DFT results

α-AlF₃(01-12) at its sixfold-coordinated site, reaction Al* + CO(g) → Al(CO)* at a top Al atom (originally bonded to 6 F), surface unit cell of 1.92 nm²; rev-vdW-DF2//r2SCAN+rVV10 (remark: not checked against measurements; a state may be metastable); ΔE of ligand uptake: -0.32 eV